First-principles data

Compound & System & Functional & Remark & Largest free energy barrier at 80 °C measured from the reactants or any preceding minimum [kJ/mol] & Decadic logarithm of the Eyring–Polanyi rate per bond in s⁻¹ at 80 °C with etchant at 1 mol dm⁻³ \\
\hline
the aqueous cleavage of the Si-Si bond of SiH3-SiH3 (a cluster model of silicon) by HF2⁻ & 3 further explicit waters, etchant at 1 mol/L, associative path & ωB97M-V/SMD//B3LYP-D4 & this method missed its lab check; the change with temperature is unreliable & 96.8 & -1.5 \\